bare SrO-terminated tetragonal SrTiO$_3$(001) after adsorption of 14.9 HF per nm², surface unit cell of 1.21 nm² by r2SCAN+rVV10 (remark: a rebuilt layer, which a real surface needn't reach; from a provisional projection) -> back-bond strength as mean ICOHP before modification, Sr–O bonds that stay intact at surface Sr bonding to 5 added F -0.59 eV, final-state average ICOHP of the unbroken back bonds to O of surface Sr atoms having 5 added F neighbors -0.47 eV
7.0 S-for-O substitutions per nm² on initially bare anatase TiO$_2$(001), surface unit cell of 1.28 nm² by r2SCAN+rVV10 (remark: from a provisional projection; the starting surface has a lower form) -> back-bond strength as mean ICOHP before modification, Ti–O bonds that stay intact at surface Ti bonding to 2 added S -4.18 eV, final-state average ICOHP of the unbroken back bonds to O of surface Ti atoms having 2 added S neighbors -4.16 eV
α-quartz SiO2(10-10) with 7.6 vicinal silanols per nm², after replacing 7.6 OH per nm² by Cl, surface unit cell of 1.31 nm² by r2SCAN+rVV10 (remark: from a provisional projection) -> back-bond strength as mean ICOHP before modification, Si–O bonds that stay intact at surface Si bonding to 1 added Cl -9.04 eV, final-state average ICOHP of the unbroken back bonds to O of surface Si atoms having 1 added Cl neighbors -8.82 eV